First-principles data

formula, symmetry, case, functional, remark, result
gallium nitride, -, "Li_Ga-Mg_Ga complex, overall spin moment 1 μB when the defect charge is 0, 2 μB when it is -1, metastable arrangement when it is 0", DD-r2SCAN, may be a broken-symmetry spin state; from an extrapolated curve; such values missed their lab check, "Franck–Condon relaxation energy in charge state 0 after a vertical transition from charge state -1 0.64 eV; S (q = 0, from the q = -1 geometry) 16"
rutile GeO2, P42/mnm, "W on Ge's site, net spin 1 μB at charge +1 and 2 μB at charge 0", DD-r2SCAN, such values missed their lab check, "Franck–Condon relaxation energy in charge state +1 after a vertical transition from charge state 0 0.91 eV; S (q = +1, from the q = 0 geometry) 11; effective phonon energy at charge +1, +1/0 configuration coordinate 81 meV; Franck–Condon relaxation energy in charge state 0 after a vertical transition from charge state +1 0.89 eV; S (q = 0, from the q = +1 geometry) 11; effective phonon energy at charge 0, +1/0 configuration coordinate 80 meV"
monoclinic hafnia, P21/c, "Si_Hf-Va_O complex, O site surrounded by 3 Hf atoms averaging 2.08 Å away, m_tot(q = -2) = 0 μB, m_tot(q = -3) = 1 μB, q = -2 not in its ground-state configuration", HSE06 hybrid DFT, it has rearranged away from the named sites; one charge is never the lowest (negative U); such values missed their lab check, "Franck–Condon relaxation energy in charge state -2 after a vertical transition from charge state -3 1.21 eV; S (q = -2, from the q = -3 geometry) 28; effective phonon energy at charge -2, -2/-3 configuration coordinate 38 meV; effective phonon energy at charge -3, -2/-3 configuration coordinate 32 meV"
α-aluminum oxide, -, "Va_O-Va_O complex, total magnetic moment 0 μB for q = 0 and 1 μB for q = -1", r2SCAN meta-GGA, such values missed their lab check, "Franck–Condon relaxation energy in charge state 0 after a vertical transition from charge state -1 1.24 eV; S (q = 0, from the q = -1 geometry) 25; effective phonon energy at charge 0, 0/-1 configuration coordinate 39 meV; Franck–Condon relaxation energy in charge state -1 after a vertical transition from charge state 0 1.04 eV; S (q = -1, from the q = 0 geometry) 23; effective phonon energy at charge -1, 0/-1 configuration coordinate 33 meV"
aluminum nitride, -, "Be_Al-H_i complex, total magnetic moment 1 μB for q = -1 and 0 μB for q = -2", DD-r2SCAN, one charge is never the lowest (negative U); the pair isn't bound at some charges; such values missed their lab check, "Franck–Condon relaxation energy in charge state -1 after a vertical transition from charge state -2 1.33 eV; S (q = -1, from the q = -2 geometry) 19; effective phonon energy at charge -1, -1/-2 configuration coordinate 66 meV; Franck–Condon relaxation energy in charge state -2 after a vertical transition from charge state -1 1.73 eV; S (q = -2, from the q = -1 geometry) 21; effective phonon energy at charge -2, -1/-2 configuration coordinate 78 meV"
InGaZnO4, P2/m, "interstitial O next to interstitial O, with its cations ordered, net spin 1 μB at charge -1 and 0 μB at charge -2", HISS, one charge is never the lowest (negative U); the pair isn't bound at some charges; such values missed their lab check, "Franck–Condon relaxation energy in charge state -1 after a vertical transition from charge state -2 1.33 eV; S (q = -1, from the q = -2 geometry) 37; effective phonon energy at charge -1, -1/-2 configuration coordinate 32 meV; Franck–Condon relaxation energy in charge state -2 after a vertical transition from charge state -1 1.51 eV; S (q = -2, from the q = -1 geometry) 40; effective phonon energy at charge -2, -1/-2 configuration coordinate 35 meV"
low quartz (silica), -, B_Si, HSE06 hybrid DFT, a lower state may be missing; not checked against measurements, "reorganization energy for electron capture by the q = 0 defect 2.59 eV; average vibrational quantum for electron capture by a centre of charge 0 70 meV; Huang–Rhys factor S (lower bound, electron capture, q = 0) 37.0; classical barrier for electron capture by multiphonon emission at a center of charge 0 1.04 eV; emission peak energy for radiative electron capture in charge state 0 3.28 eV"
beta-silicon nitride, -, "Hf_Si-Mg_Si complex, total magnetic moment 0 μB for q = 0 and 1 μB for q = -1", r2SCAN meta-GGA, such values missed their lab check, Franck–Condon relaxation energy in charge state -1 after a vertical transition from charge state 0 3.48 eV
silicon, -, "N_Si-Ni_i complex, overall spin moment 0 μB when the defect charge is +1, 1 μB when it is 0, metastable arrangement when it is 0", HISS, a lower electronic state was found; such values missed their lab check, "Franck–Condon relaxation energy in charge state +1 after a vertical transition from charge state 0 0.45 eV; S (q = +1, from the q = 0 geometry) 23; effective phonon energy at charge +1, +1/0 configuration coordinate 19 meV; Franck–Condon relaxation energy in charge state 0 after a vertical transition from charge state +1 0.33 eV; S (q = 0, from the q = +1 geometry) 18; effective phonon energy at charge 0, +1/0 configuration coordinate 18 meV"
zinc-blende GaAs, F-43m, "C on As's site next to a vacancy of As, net spin 1 μB at charge -1 and 0 μB at charge -2", DD-r2SCAN, one charge is never the lowest (negative U); the pair isn't bound at some charges; such values missed their lab check, Franck–Condon relaxation energy in charge state -1 after a vertical transition from charge state -2 0.71 eV; Franck–Condon relaxation energy in charge state -2 after a vertical transition from charge state -1 0.42 eV
β-silicon carbide, -, "vanadium incorporated on the Si sublattice, total magnetic moment 1 μB for q = 0 and 2 μB for q = -1", HISS, such values missed their lab check, "Franck–Condon relaxation energy in charge state 0 after a vertical transition from charge state -1 0.42 eV; S (q = 0, from the q = -1 geometry) 4.7; effective phonon energy at charge 0, 0/-1 configuration coordinate 83 meV; Franck–Condon relaxation energy in charge state -1 after a vertical transition from charge state 0 0.42 eV; S (q = -1, from the q = 0 geometry) 4.8; effective phonon energy at charge -1, 0/-1 configuration coordinate 82 meV"
cubic Y2O3, Ia-3, "N on O's site, net spin 1 μB at charge 0 and 0 μB at charge -1", r2SCAN meta-GGA, such values missed their lab check, "Franck–Condon relaxation energy in charge state 0 after a vertical transition from charge state -1 0.96 eV; S (q = 0, from the q = -1 geometry) 23; effective phonon energy at charge 0, 0/-1 configuration coordinate 36 meV; Franck–Condon relaxation energy in charge state -1 after a vertical transition from charge state 0 1.01 eV; S (q = -1, from the q = 0 geometry) 23; effective phonon energy at charge -1, 0/-1 configuration coordinate 38 meV"
HZO, Pc, "N_O, O site, CN = 2 Hf + 2 Zr, ⟨d⟩ = 2.19 Å, M = 1 μB (q = +6) and 0 μB (q = +5)", HSE06 hybrid DFT, it has rearranged away from the named sites; one charge is never the lowest (negative U); an unsure charge correction; a lower structure may be missing; such values missed their lab check, "Franck–Condon relaxation energy in charge state +6 after a vertical transition from charge state +5 0.96 eV; S (q = +6, from the q = +5 geometry) 31; effective phonon energy at charge +6, +6/+5 configuration coordinate 25 meV; effective phonon energy at charge +5, +6/+5 configuration coordinate 27 meV"
magnesium oxide, -, "Nb_Mg, total magnetic moment 1 μB for q = +2 and 2 μB for q = +1", HISS, such values missed their lab check, "Franck–Condon relaxation energy in charge state +2 after a vertical transition from charge state +1 1.34 eV; S (q = +2, from the q = +1 geometry) 16; effective phonon energy at charge +2, +2/+1 configuration coordinate 83 meV; Franck–Condon relaxation energy in charge state +1 after a vertical transition from charge state +2 1.37 eV; S (q = +1, from the q = +2 geometry) 17; effective phonon energy at charge +1, +2/+1 configuration coordinate 80 meV"
zinc-blende SiGe, -, "Cu_Si, chemically ordered alloy, total spin moment of 1 μ_B in the -2 charge state and 0 μ_B in the -3 charge state", r2SCAN meta-GGA, one charge would lose its carrier to a band; such values missed their lab check, "Franck–Condon relaxation energy in charge state -2 after a vertical transition from charge state -3 0.07 eV; S (q = -2, from the q = -3 geometry) 4.9; effective phonon energy at charge -2, -2/-3 configuration coordinate 15 meV; Franck–Condon relaxation energy in charge state -3 after a vertical transition from charge state -2 0.08 eV; S (q = -3, from the q = -2 geometry) 5.5; effective phonon energy at charge -3, -2/-3 configuration coordinate 15 meV"
rhombohedral LAO, -, "Mn_Al, total magnetic moment 3 μB for q = +1 and 4 μB for q = 0", DD-r2SCAN, such values missed their lab check, "Franck–Condon relaxation energy in charge state +1 after a vertical transition from charge state 0 1.37 eV; S (q = +1, from the q = 0 geometry) 29; effective phonon energy at charge +1, +1/0 configuration coordinate 42 meV; Franck–Condon relaxation energy in charge state 0 after a vertical transition from charge state +1 1.49 eV; S (q = 0, from the q = +1 geometry) 32; effective phonon energy at charge 0, +1/0 configuration coordinate 41 meV"
diamond-cubic Ge, Fd-3m, "C on Ge's site next to N on Ge's site, net spin 1 μB at charge 0 and 0 μB at charge -1", HSE06 hybrid DFT, such values missed their lab check, "Franck–Condon relaxation energy in charge state 0 after a vertical transition from charge state -1 0.12 eV; S (q = 0, from the q = -1 geometry) 5.9; effective phonon energy at charge 0, 0/-1 configuration coordinate 21 meV; Franck–Condon relaxation energy in charge state -1 after a vertical transition from charge state 0 0.12 eV; S (q = -1, from the q = 0 geometry) 5.9; effective phonon energy at charge -1, 0/-1 configuration coordinate 21 meV"
c-boron nitride, -, "Mn_B, overall spin moment 3 μB when the defect charge is +1, 4 μB when it is 0, metastable arrangement when it is +1", DD-r2SCAN, such values missed their lab check, "Franck–Condon relaxation energy in charge state +1 after a vertical transition from charge state 0 0.58 eV; S (q = +1, from the q = 0 geometry) 7.3; effective phonon energy at charge +1, +1/0 configuration coordinate 67 meV; Franck–Condon relaxation energy in charge state 0 after a vertical transition from charge state +1 0.62 eV; S (q = 0, from the q = +1 geometry) 7.5; effective phonon energy at charge 0, +1/0 configuration coordinate 73 meV"
cubic diamond (carbon), -, "Cd_C, total magnetic moment 2 μB for q = 0 and 1 μB for q = -1", HSE06 hybrid DFT, such values missed their lab check, "Franck–Condon relaxation energy in charge state 0 after a vertical transition from charge state -1 0.12 eV; S (q = 0, from the q = -1 geometry) 2.4; effective phonon energy at charge 0, 0/-1 configuration coordinate 49 meV; Franck–Condon relaxation energy in charge state -1 after a vertical transition from charge state 0 0.12 eV; S (q = -1, from the q = 0 geometry) 2.3; effective phonon energy at charge -1, 0/-1 configuration coordinate 51 meV"
monoclinic zirconium dioxide, P21/c, "Cl_O, O site surrounded by 3 Zr atoms averaging 2.09 Å away, m_tot(q = +3) = 0 μB, m_tot(q = +2) = 1 μB, q = +2 not in its ground-state configuration", r2SCAN meta-GGA, it has rearranged away from the named sites; the same atoms are lower as another defect; one charge is never the lowest (negative U); one charge would lose its carrier to a band; from an extrapolated curve; such values missed their lab check, Franck–Condon relaxation energy in charge state +3 after a vertical transition from charge state +2 1.78 eV
zinc oxide, -, "C_O, overall spin moment 0 μB when the defect charge is +6, 1 μB when it is +5, metastable arrangement when it is +6", HSE06 hybrid DFT, one charge is never the lowest (negative U); an unsure charge correction; such values missed their lab check, Franck–Condon relaxation energy in charge state +6 after a vertical transition from charge state +5 1.57 eV
Ga7AlAs8, F-43m, "Rh_Al, ordered phase of the alloy", HSE06 hybrid DFT, "a lower state may be missing; unreliable, as a larger cell changes the relaxation energy greatly", reorganization energy for electron capture by the q = +1 defect 0.17 eV; average vibrational quantum for electron capture by a centre of charge +1 20 meV
tungstenite (tungsten disulfide), P63/mmc, "Va_W, total magnetic moment 2 μB for q = -2 and 1 μB for q = -3", DD-r2SCAN, the spin is unsure; an unsure charge correction; such values missed their lab check, "Franck–Condon relaxation energy in charge state -2 after a vertical transition from charge state -3 0.07 eV; S (q = -2, from the q = -3 geometry) 4.0; effective phonon energy at charge -2, -2/-3 configuration coordinate 17 meV; Franck–Condon relaxation energy in charge state -3 after a vertical transition from charge state -2 0.06 eV; S (q = -3, from the q = -2 geometry) 3.4; effective phonon energy at charge -3, -2/-3 configuration coordinate 17 meV"